First-principles data

Compound; System; Theory; Remark; Bader charge on the attacked Si atom [e]; q_Bader(leaving H) [e]; Bader charge q of the S from the incoming molecule [e]; Partial charge (Bader) on the transferred H [e]
hydrogenated amorphous silicon carbon nitride (SiCN:H) with 39 at.% H (model composition Si36N22C28H54); reaction Si-H + H2S → Si-SH + H2 of one molecule with one Si-H bond, at one 1.5 Å bond picked for a low transition state, with the attacked Si bonded to 2 H, 1 N and 1 C, and the leaving H to 1 Si, with the molecule beside it, before it reacts; r2SCAN+rVV10; the glass is a bond-switching model; 2.79; -0.68; 0.07; -0.03